Simulation summary

With PBEsol on r2SCAN+rVV10 geometries, we obtain for an unsupported 6-cation-layer (010) slab cleaved from ferroelectric o-Hf0.5Zr0.5O2 (Pca21) (P ∥ c, alt. Hf/Zr planes, O swapped for 2 F on both sides, 2× per side per 27 Å²) (remark: not checked against measurements; it may have no barrier to the lower form; only metastable) a surface energy per unit area (mean of both faces, relative to the crystal and free HF and H2O at 0 K) of -0.98 J m-2, a formation energy relative to bulk monoclinic P21/c and gas-phase HF and H2O at 0 K of -217.0 meV per cation, a total-energy change per oxygen atom of the bare film replaced by 2 F, with uptake of HF and release of H2O (exothermic if negative) of -2.313 eV and an absolute electrostatic potential energy difference between the vacuum regions on either side of the slab of 0.01 eV.
Calculations on an unsupported 3-cation-layer (001) slab cleaved from ferroelectric o-HfO2 (Pca21) (polar axis [001], coverage of 2 H2O per 26 Å² on each face, with 1 H⁺ per 26 Å² shifted from the positive face to the negative face) with r2SCAN+rVV10 (remark: not checked against measurements) yield a surface energy per unit area (mean of both faces, relative to the crystal and free H2O at 0 K) of -0.18 J m-2, a total energy referenced to the bulk monoclinic (P21/c) crystal and isolated H2O molecules at T = 0 K of -54.1 meV per cation, a ΔE_bulk of the parent phase relative to the m-phase (P21/c) of 44.8 meV per cation and an energy change per cell on H2O uptake, relative to the bare film (negative if favourable) of -9.403 eV.
Calculations on a free-standing (-101) film of 8 cation layers cut from monoclinic (P21/c) ZrO2 (with 1 × (O replaced by NH) on each face per 35 Å² cell) with LDA on r2SCAN+rVV10 geometries (remark: not checked against measurements) yield a surface energy per unit area (mean of both faces, relative to the crystal and free NH3 and H2O at 0 K) of 2.03 J m-2, a formation energy relative to bulk monoclinic P21/c and gas-phase NH3 and H2O at 0 K of 559.2 meV per cation and a substitution energy relative to the clean slab, per O replaced by NH, with NH3 as reactant and H2O as by-product (negative if exothermic) of 1.124 eV.